Simulation summary

compound & space group & system & method & mean radial shift ⟨Δr⟩ of the defect's first neighbours (negative if inward) [Å] & largest displacement magnitude among host-lattice atoms [Å] \\
\hline
monoclinic Al3Ru8Ti5 & P2/m, #10 & v_Ru[0] (next to 6 Ru and 8 Ti), 32-atom cell & r²SCAN & -0.009 & 0.028 \\